DFT results

When a Ga atom (bonded to 4 O; 3.49 Å from the defect) at interstitial H (charge -1; as a hydroxyl; nearest metals Ga at 2.5 Å, Ga at 2.6 Å, In at 2.9 Å, In at 3.1 Å and Ga at 3.3 Å) in indium gallium oxide (amorphous, 1 In per 2 Ga) is calculated with r2SCAN meta-GGA (remark: such values missed their lab check; a learned potential made the glass; it may ionize in a larger cell; metals trap two of the electrons, and in HSE06 such forms are almost never as stable as charge +1), the quadrupole coupling C_Q of ⁷¹Ga is 14.8 MHz and the field-gradient asymmetry η is 0.84.

We ran r2SCAN meta-GGA on a Ga atom (bonded to 4 O and 1 H; to 4 O without the defect; 1.84 Å from the defect) at an O vacancy holding one H (charge -1; as H on metal; the missing O was bonded to 1 Ga and 3 Zn; nearest metals Ga at 1.6 Å, Zn at 1.8 Å, Zn at 2.1 Å, Zn at 2.7 Å and Ga at 3.2 Å) in gallium zinc oxide (amorphous, 1 Ga per 5 Zn) (remark: such values missed their lab check; a learned potential made the glass; metals trap two of the electrons, and in HSE06 such forms are almost never as stable as charge +1) and found that its quadrupole coupling C_Q of ⁷¹Ga is -6.1 MHz and its field-gradient asymmetry η is 0.65.

When a Ga atom (bonded to 5 O; 3.85 Å from the defect) at an O vacancy holding one H (charge -1; as H on metal; the missing O was bonded to 2 In and 1 Ga; nearest metals Ga at 1.5 Å, In at 2.0 Å, In at 2.6 Å, In at 3.2 Å and Ga at 3.2 Å) in indium gallium oxide (amorphous, 2 In per 1 Ga) is calculated with LAK on r2SCAN geometries (remark: such values missed their lab check; a learned potential made the glass; it may ionize in a larger cell; metals trap two of the electrons, and in HSE06 such forms are almost never as stable as charge +1), the quadrupole coupling C_Q of ⁷¹Ga is 9.0 MHz.

We ran r2SCAN meta-GGA on a Ga atom (bonded to 4 O; 3.88 Å from the defect) at interstitial H (charge -1; as a hydroxyl; nearest metals Ga at 2.4 Å, Zn at 2.6 Å, Zn at 2.7 Å, Zn at 3.1 Å and Ga at 3.2 Å) in amorphous Ga-Zn oxide (Ga:Zn = 2:1) (remark: such values missed their lab check; a learned potential made the glass; metals trap two of the electrons) and found that its quadrupole coupling C_Q of ⁷¹Ga is -7.1 MHz and its field-gradient asymmetry η is 0.43.

We ran HSE06 on r2SCAN geometries on a Ga atom (bonded to 4 O; 3.16 Å from the defect) at an O vacancy holding one H (charge +1; as H on metal; the missing O was bonded to 1 In and 2 Zn; nearest metals Zn at 1.9 Å, Zn at 1.9 Å, In at 2.8 Å, Ga at 3.2 Å and Ga at 3.4 Å) in In-Ga-Zn oxide (amorphous, 1:1:2 metal atomic ratio) (remark: such values missed their lab check; a learned potential made the glass) and found that its quadrupole coupling C_Q of ⁷¹Ga is 32.0 MHz.

When a Ga atom (bonded to 4 O at 1.80 to 1.90 Å) in gallium zinc oxide (amorphous, 5 Ga per 1 Zn) (defect-free, quenched sample 7) is calculated with LAK on r2SCAN geometries (remark: such values missed their lab check; a learned potential made the glass), the quadrupole coupling C_Q of ⁷¹Ga is 15.8 MHz.

We ran LAK on r2SCAN geometries on a Ga atom (bonded to 6 O; to 5 O without the defect; 3.93 Å from the defect) at an O vacancy holding one H (charge +1; as H on metal; the missing O was bonded to 4 Ga; nearest metals Ga at 1.9 Å, Ga at 2.2 Å, Ga at 2.3 Å, Ga at 2.5 Å and Ga at 3.3 Å) in indium gallium oxide (amorphous, 1 In per 5 Ga) (remark: such values missed their lab check; a learned potential made the glass) and found that its quadrupole coupling C_Q of ⁷¹Ga is 19.0 MHz.

We ran LAK on r2SCAN geometries on a Ga atom (bonded to 5 O; to 4 O without the defect; 2.76 Å from the defect) at interstitial H (charge -1; as H on metal; nearest metals In at 1.8 Å, Ga at 2.0 Å, Zn at 2.0 Å, Ga at 2.8 Å and Ga at 3.1 Å) in In-Ga-Zn oxide (amorphous, 3:2:1 metal atomic ratio) (remark: such values missed their lab check; a learned potential made the glass; usually not the lowest form at this charge; the sign means little, as η is near 1) and found that its quadrupole coupling C_Q of ⁷¹Ga is -23.6 MHz.